Calculated properties

- RuO2 (P4_2/mnm), Ar_i migration, fastest direction: [001]: PBEsol + harmonic transition-state theory on rescaled r²SCAN geometries and vibrations (remark: not checked against measurements; run without spin, though r2SCAN would give the crystal moments; the small cell strains the interstitial, raising its energy; most of the impurity would be trapped at vacancies, so a measured diffusivity would be lower; reaching this path from the most stable site may cost more) common logarithm of the diffusion constant in m² s⁻¹ at 100 °C -15.4, common logarithm of the diffusion constant in m² s⁻¹ at 400 °C -12.0, common logarithm of the diffusion constant in m² s⁻¹ at 800 °C -10.4, apparent activation energy of the diffusion coefficient at 400 °C 0.57 eV, base-10 logarithm of the Arrhenius prefactor for diffusion in m²/s at 400 °C -7.7
- Ti5Si3 (P63/mcm), B migration by the interstitial mechanism, in the slowest direction, within the (001) plane: r²SCAN+rVV10 + harmonic transition-state theory on rescaled r²SCAN geometries and vibrations (remark: not checked against measurements) common logarithm of the diffusion constant in m² s⁻¹ at 100 °C -49.9, common logarithm of the diffusion constant in m² s⁻¹ at 400 °C -29.8, common logarithm of the diffusion constant in m² s⁻¹ at 800 °C -20.5, apparent activation energy of the diffusion coefficient at 400 °C 3.34 eV, base-10 logarithm of the Arrhenius prefactor for diffusion in m²/s at 400 °C -4.8
- Os (P6_3/mmc), F_i migration, slowest axis, ∥ (001) plane: r²SCAN+rVV10 + harmonic transition-state theory on rescaled r²SCAN geometries and vibrations (remark: not checked against measurements; most of the impurity would be trapped at vacancies, so a measured diffusivity would be lower; reaching this path from the most stable site may cost more) common logarithm of the diffusion constant in m² s⁻¹ at 100 °C -26.0, common logarithm of the diffusion constant in m² s⁻¹ at 400 °C -17.2, common logarithm of the diffusion constant in m² s⁻¹ at 800 °C -13.2, apparent activation energy of the diffusion coefficient at 400 °C 1.46 eV, base-10 logarithm of the Arrhenius prefactor for diffusion in m²/s at 400 °C -6.3
- WSi2 (I4/mmm), F_i migration, slowest direction, parallel to [001]: r²SCAN+rVV10 + harmonic transition-state theory on rescaled r²SCAN geometries and vibrations (remark: not checked against measurements; most of the impurity would be trapped at vacancies, so a measured diffusivity would be lower) common logarithm of the diffusion constant in m² s⁻¹ at 100 °C -14.5, common logarithm of the diffusion constant in m² s⁻¹ at 400 °C -10.9, common logarithm of the diffusion constant in m² s⁻¹ at 800 °C -9.3, apparent activation energy of the diffusion coefficient at 400 °C 0.59 eV, base-10 logarithm of the Arrhenius prefactor for diffusion in m²/s at 400 °C -6.4
- Au (Fm-3m), F_i migration: RPBE + harmonic transition-state theory on rescaled r²SCAN geometries and vibrations (remark: not checked against measurements; most of the impurity would be trapped at vacancies, so a measured diffusivity would be lower) common logarithm of the diffusion constant in m² s⁻¹ at 100 °C -11.3, common logarithm of the diffusion constant in m² s⁻¹ at 400 °C -9.2, common logarithm of the diffusion constant in m² s⁻¹ at 800 °C -8.2, apparent activation energy of the diffusion coefficient at 400 °C 0.35 eV, base-10 logarithm of the Arrhenius prefactor for diffusion in m²/s at 400 °C -6.6
- NbSi2 (P6_222), C_i migration, in the (001) plane, along the fastest axis: RPBE + harmonic transition-state theory on rescaled r²SCAN geometries and vibrations (remark: not checked against measurements) common logarithm of the diffusion constant in m² s⁻¹ at 100 °C -18.0, common logarithm of the diffusion constant in m² s⁻¹ at 400 °C -12.8, common logarithm of the diffusion constant in m² s⁻¹ at 800 °C -10.4, apparent activation energy of the diffusion coefficient at 400 °C 0.87 eV, base-10 logarithm of the Arrhenius prefactor for diffusion in m²/s at 400 °C -6.3
- MoP (P-6m2), B_i migration, slowest axis, ∥ (001) plane: RPBE + harmonic transition-state theory on rescaled r²SCAN geometries and vibrations (remark: not checked against measurements; most of the impurity would be trapped at vacancies, so a measured diffusivity would be lower) common logarithm of the diffusion constant in m² s⁻¹ at 100 °C -28.1, common logarithm of the diffusion constant in m² s⁻¹ at 400 °C -18.5, common logarithm of the diffusion constant in m² s⁻¹ at 800 °C -14.1, apparent activation energy of the diffusion coefficient at 400 °C 1.59 eV, base-10 logarithm of the Arrhenius prefactor for diffusion in m²/s at 400 °C -6.6
- CoSi (P2_13), N_i migration: PBEsol + harmonic transition-state theory on rescaled r²SCAN geometries and vibrations (remark: not checked against measurements) common logarithm of the diffusion constant in m² s⁻¹ at 100 °C -18.2, common logarithm of the diffusion constant in m² s⁻¹ at 400 °C -13.1, common logarithm of the diffusion constant in m² s⁻¹ at 800 °C -10.8, apparent activation energy of the diffusion coefficient at 400 °C 0.85 eV, base-10 logarithm of the Arrhenius prefactor for diffusion in m²/s at 400 °C -6.8